{"formula": "tetragonal ZnGa2GeN4", "sg": "#121", "case": "temperature: 300, grain: 2", "xc": "Boltzmann equation in the hybrid HSE06", "direction-averaged lattice thermal conductivity κ_lat at 300 K from the HSE06 phonon BTE [W/m·K]": 90.10, "lattice thermal conductivity along the least conductive direction at 300 K (BTE, HSE06) [W/m·K]": 88.82, "ratio of κ_L along the most conductive direction to that along the least conductive at 300 K (Boltzmann transport, HSE06)": 1.04, "mode-averaged relative phonon linewidth ⟨Γ/ω⟩ (HSE06 + BTE, 300 K) [%]": 0.39, "coherence fraction κ_C/κ_L at 300 K (HSE06, BTE) [%]": 0.20, "average lattice thermal conductivity at 300 K for a grain size of 2 nm (BTE, HSE06) [W/m·K]": 2.39}
{"formula": "WO3", "sg": "P63", "case": "temperature: 300", "xc": "Boltzmann equation in the hybrid HSE06", "direction-averaged lattice thermal conductivity κ_lat at 300 K from the HSE06 phonon BTE [W/m·K]": 8.03, "smallest principal value of the lattice thermal conductivity tensor at 300 K (HSE06) [W/m·K]": 6.94, "HSE06 anisotropy ratio (max/min) of the lattice thermal conductivity at 300 K": 1.5, "mean fractional phonon linewidth ⟨Γ/ω⟩ at T = 300 K from HSE06 [%]": 1.6, "coherence fraction κ_C/κ_L at 300 K (HSE06, BTE) [%]": 7.46}
{"formula": "hexagonal BaLa3LuSi3O13", "sg": "#173", "case": "temperature: 300", "xc": "Boltzmann equation in the hybrid HSE06", "direction-averaged lattice thermal conductivity κ_lat at 300 K from the HSE06 phonon BTE [W/m·K]": 2.20, "lattice thermal conductivity along the least conductive direction at 300 K (BTE, HSE06) [W/m·K]": 2.13, "ratio of κ_L along the most conductive direction to that along the least conductive at 300 K (Boltzmann transport, HSE06)": 1.10, "mean fractional phonon linewidth ⟨Γ/ω⟩ at T = 300 K from HSE06 [%]": 2.4, "coherence fraction κ_C/κ_L at 300 K (HSE06, BTE) [%]": 20.61}
{"formula": "rhombohedral NaTa3Ir3CuSn2Sb2", "sg": "#160", "case": "temperature: 300", "xc": "Boltzmann equation in the hybrid HSE06", "direction-averaged lattice thermal conductivity κ_lat at 300 K from the HSE06 phonon BTE [W/m·K]": 7.19, "smallest principal value of the lattice thermal conductivity tensor at 300 K (HSE06) [W/m·K]": 2.73, "HSE06 anisotropy ratio (max/min) of the lattice thermal conductivity at 300 K": 3.5, "mean fractional phonon linewidth ⟨Γ/ω⟩ at T = 300 K from HSE06 [%]": 0.5, "coherence fraction κ_C/κ_L at 300 K (HSE06, BTE) [%]": 1.31}
{"formula": "BeSiO3", "sg": "Ibam", "case": "temperature: 300", "xc": "Boltzmann equation in the hybrid HSE06", "direction-averaged lattice thermal conductivity κ_lat at 300 K from the HSE06 phonon BTE [W/m·K]": 30.73, "smallest principal value of the lattice thermal conductivity tensor at 300 K (HSE06) [W/m·K]": 26.0, "ratio of κ_L along the most conductive direction to that along the least conductive at 300 K (Boltzmann transport, HSE06)": 1.45, "mode-averaged relative phonon linewidth ⟨Γ/ω⟩ (HSE06 + BTE, 300 K) [%]": 0.84, "coherence fraction κ_C/κ_L at 300 K (HSE06, BTE) [%]": 1.65}
{"formula": "monoclinic Pb2CuGaO4", "sg": "#14", "case": "temperature: 300", "xc": "Boltzmann equation in the hybrid HSE06", "direction-averaged lattice thermal conductivity κ_lat at 300 K from the HSE06 phonon BTE [W/m·K]": 0.82, "lattice thermal conductivity along the least conductive direction at 300 K (BTE, HSE06) [W/m·K]": 0.53, "ratio of κ_L along the most conductive direction to that along the least conductive at 300 K (Boltzmann transport, HSE06)": 2.08, "mean fractional phonon linewidth ⟨Γ/ω⟩ at T = 300 K from HSE06 [%]": 4.5, "off-diagonal share of the phonon thermal conductivity at 300 K calculated with HSE06 [%]": 32}
{"formula": "triclinic MgNb6O16", "sg": "#1", "case": "temperature: 300", "xc": "Boltzmann equation in the hybrid HSE06", "direction-averaged lattice thermal conductivity κ_lat at 300 K from the HSE06 phonon BTE [W/m·K]": 3.74, "lattice thermal conductivity along the least conductive direction at 300 K (BTE, HSE06) [W/m·K]": 3.30, "ratio of κ_L along the most conductive direction to that along the least conductive at 300 K (Boltzmann transport, HSE06)": 1.25, "mode-averaged relative phonon linewidth ⟨Γ/ω⟩ (HSE06 + BTE, 300 K) [%]": 2.79, "coherence fraction κ_C/κ_L at 300 K (HSE06, BTE) [%]": 23.61}
{"formula": "trigonal MgBe2N2", "sg": "#164", "case": "temperature: 300, grain: 20", "xc": "Boltzmann equation in the hybrid HSE06", "direction-averaged lattice thermal conductivity κ_lat at 300 K from the HSE06 phonon BTE [W/m·K]": 43.30, "lattice thermal conductivity along the least conductive direction at 300 K (BTE, HSE06) [W/m·K]": 29.68, "ratio of κ_L along the most conductive direction to that along the least conductive at 300 K (Boltzmann transport, HSE06)": 1.69, "mode-averaged relative phonon linewidth ⟨Γ/ω⟩ (HSE06 + BTE, 300 K) [%]": 0.69, "coherence fraction κ_C/κ_L at 300 K (HSE06, BTE) [%]": 0.64, "κ_l,avg (HSE06, T = 300 K, grain size 20 nm) [W/m·K]": 16.2}
{"formula": "orthorhombic CrVO4", "sg": "Cmcm", "case": "temperature: 300", "xc": "Boltzmann equation in the hybrid HSE06", "remark": "without scattering by spins", "direction-averaged lattice thermal conductivity κ_lat at 300 K from the HSE06 phonon BTE [W/m·K]": 28.59, "lattice thermal conductivity along the least conductive direction at 300 K (BTE, HSE06) [W/m·K]": 27.11, "ratio of κ_L along the most conductive direction to that along the least conductive at 300 K (Boltzmann transport, HSE06)": 1.12}
{"formula": "tetragonal Mg2HgZn2Se5", "sg": "#119", "case": "temperature: 300", "xc": "Boltzmann equation in the hybrid HSE06", "direction-averaged lattice thermal conductivity κ_lat at 300 K from the HSE06 phonon BTE [W/m·K]": 3.47, "lattice thermal conductivity along the least conductive direction at 300 K (BTE, HSE06) [W/m·K]": 1.97, "ratio of κ_L along the most conductive direction to that along the least conductive at 300 K (Boltzmann transport, HSE06)": 2.15, "mode-averaged relative phonon linewidth ⟨Γ/ω⟩ (HSE06 + BTE, 300 K) [%]": 2.08, "coherence fraction κ_C/κ_L at 300 K (HSE06, BTE) [%]": 3.21}
{"formula": "wurtzite BeS", "case": "temperature: 300", "xc": "Boltzmann equation in the hybrid HSE06", "direction-averaged lattice thermal conductivity κ_lat at 300 K from the HSE06 phonon BTE [W/m·K]": 133.88, "lattice thermal conductivity along the least conductive direction at 300 K (BTE, HSE06) [W/m·K]": 128.86, "ratio of κ_L along the most conductive direction to that along the least conductive at 300 K (Boltzmann transport, HSE06)": 1.06, "mode-averaged relative phonon linewidth ⟨Γ/ω⟩ (HSE06 + BTE, 300 K) [%]": 0.32, "coherence fraction κ_C/κ_L at 300 K (HSE06, BTE) [%]": 0.03}
{"formula": "trigonal Mg2Al2S5", "sg": "#164", "case": "temperature: 300", "xc": "Boltzmann equation in the hybrid HSE06+D3", "direction-averaged lattice thermal conductivity κ_lat at 300 K from the HSE06 phonon BTE [W/m·K]": 11.88, "lattice thermal conductivity along the least conductive direction at 300 K (BTE, HSE06) [W/m·K]": 2.18, "ratio of κ_L along the most conductive direction to that along the least conductive at 300 K (Boltzmann transport, HSE06)": 7.68, "mode-averaged relative phonon linewidth ⟨Γ/ω⟩ (HSE06 + BTE, 300 K) [%]": 1.20, "coherence fraction κ_C/κ_L at 300 K (HSE06, BTE) [%]": 2.00}
{"formula": "orthorhombic KCuO2", "sg": "#47", "case": "temperature: 300", "xc": "Boltzmann equation in the hybrid HSE06", "direction-averaged lattice thermal conductivity κ_lat at 300 K from the HSE06 phonon BTE [W/m·K]": 10.90, "lattice thermal conductivity along the least conductive direction at 300 K (BTE, HSE06) [W/m·K]": 2.44, "ratio of κ_L along the most conductive direction to that along the least conductive at 300 K (Boltzmann transport, HSE06)": 11.34, "mode-averaged relative phonon linewidth ⟨Γ/ω⟩ (HSE06 + BTE, 300 K) [%]": 4.06, "coherence fraction κ_C/κ_L at 300 K (HSE06, BTE) [%]": 2.61}
{"formula": "tetragonal Ge9Si", "sg": "#82", "case": "temperature: 300", "xc": "Boltzmann equation in the hybrid HSE06", "direction-averaged lattice thermal conductivity κ_lat at 300 K from the HSE06 phonon BTE [W/m·K]": 43.91, "lattice thermal conductivity along the least conductive direction at 300 K (BTE, HSE06) [W/m·K]": 42.88, "ratio of κ_L along the most conductive direction to that along the least conductive at 300 K (Boltzmann transport, HSE06)": 1.04, "mode-averaged relative phonon linewidth ⟨Γ/ω⟩ (HSE06 + BTE, 300 K) [%]": 0.42, "coherence fraction κ_C/κ_L at 300 K (HSE06, BTE) [%]": 0.31}
{"formula": "brannerite-type MgV2O6", "sg": "#12", "case": "temperature: 300", "xc": "Boltzmann equation in the hybrid HSE06", "remark": "relaxed again to an a axis 7% longer than its try's", "direction-averaged lattice thermal conductivity κ_lat at 300 K from the HSE06 phonon BTE [W/m·K]": 2.62, "smallest principal value of the lattice thermal conductivity tensor at 300 K (HSE06) [W/m·K]": 1.50, "HSE06 anisotropy ratio (max/min) of the lattice thermal conductivity at 300 K": 2.5, "mean fractional phonon linewidth ⟨Γ/ω⟩ at T = 300 K from HSE06 [%]": 6.8, "coherence fraction κ_C/κ_L at 300 K (HSE06, BTE) [%]": 19.76}
{"formula": "tetragonal Be2SiO4", "sg": "#122", "case": "temperature: 300", "xc": "Boltzmann equation in the hybrid HSE06", "direction-averaged lattice thermal conductivity κ_lat at 300 K from the HSE06 phonon BTE [W/m·K]": 84.73, "smallest principal value of the lattice thermal conductivity tensor at 300 K (HSE06) [W/m·K]": 83.6, "ratio of κ_L along the most conductive direction to that along the least conductive at 300 K (Boltzmann transport, HSE06)": 1.02, "mode-averaged relative phonon linewidth ⟨Γ/ω⟩ (HSE06 + BTE, 300 K) [%]": 0.31, "coherence fraction κ_C/κ_L at 300 K (HSE06, BTE) [%]": 0.80}